Calculated properties

## 2H-S₂Ta, +0.5% biaxial strain in the (0001) plane
mBEEF results
mean density of states in a window of roughly ±0.2 eV centred on EF: 0.792 states/eV per atom